Simulation summary

With PBEsol, we obtain for V_Ta[0] (site 1 of 2) in ZrTa4C5 (C2/m) (30-atom cell, from the pure elements) a defect formation energy of 5.17 eV.
Calculations on As_In[0] in ordered Pt5InAs0.5P0.5 (Pmmm) (28-atom cell, from the pure elements) with PET-OMat-S (machine-learned potential) yield a defect formation energy of 1.74 eV.
With MACE-MPA-0 (machine-learned potential), we obtain for Cd_Mg[0] (site 3 of 4) in ordered Mg0.8Cd0.2Se (Cm) (30-atom cell, from the pure elements) a defect formation energy of 1.28 eV.
Calculations on V_Ru[0] in LaRu2Si2 (I4/mmm) (25-atom cell, from the pure elements) with PBEsol yield a defect formation energy of 2.63 eV.
With PBEsol, we obtain for V_N[0] (next to 2 Al and 2 Ga) in ordered Al0.5Ga0.5N (P-4m2) (32-atom cell, from the pure elements) a defect formation energy of 4.49 eV.
Calculations on a neutral Si vacancy in SrPtSi (P213) (24-atom cell, from the pure elements) with WC (remark: doubtful: it includes the strain energy of another functional's geometry) yield a defect formation energy of 3.38 eV.
With LDA, we obtain for a neutral C vacancy in Ti4CN (Cmmm) (24-atom cell, from the pure elements) a defect formation energy of 2.70 eV.
With PBEsol, we obtain for V_Si[0] (site 1 of 2) in ordered Ge0.7Si0.3 (Cm) (30-atom cell, Ge-rich) (remark: doubtful) a defect formation energy of 2.44 eV.
With r2SCAN, we obtain for Sn_Si[0] in GeSiCSn (P6_3mc) (32-atom cell, from the pure elements) a defect formation energy of 1.50 eV.
Calculations on V_Sn[0] in ordered Sn0.5Si0.5O2 (Cmmm) (under +2% of biaxial strain in the (001) plane ({001} on the underlying tetragonal axes), 24-atom cell, from the pure elements) with PBEsol (remark: doubtful) yield a defect formation energy of 9.34 eV.
Calculations on V_Sn[0] in SnPtSSe3 (P3m1) (24-atom cell, from the pure elements) with PBE (remark: doubtful: it includes the strain energy of another functional's geometry) yield a defect formation energy of 3.29 eV.
With PET-OMat-S (machine-learned potential), we obtain for V_Hf[0] in HfSeTe (P3m1) (27-atom cell, from the pure elements) (remark: doubtful: it includes the strain energy of another functional's geometry) a defect formation energy of 4.55 eV.
With SevenNet-l3i5 (machine-learned potential), we obtain for N_Ga[0] in ordered In0.25Ga0.25Al0.5N (Cm) (32-atom cell, from the pure elements) a defect formation energy of 5.97 eV.
Calculations on V_Al[0] (site 1 of 2) in Ga2AlP3 (P3m1) (36-atom cell, from the pure elements) with PBEsol (remark: doubtful) yield a defect formation energy of 4.92 eV.
With PET-OMat-S+D3(BJ) (machine-learned potential), we obtain for V_Mo[0] (site 1 of 3) in ordered W0.25Mo0.75S0.5Se1.5 (Cm) (24-atom cell, from the pure elements) a defect formation energy of 5.31 eV.
With PBE, we obtain for V_N[0] (next to 2 Nb and 4 Ta) in ordered Ta0.5Nb0.5N (Pmm2) (32-atom cell, from the pure elements) a defect formation energy of 4.53 eV.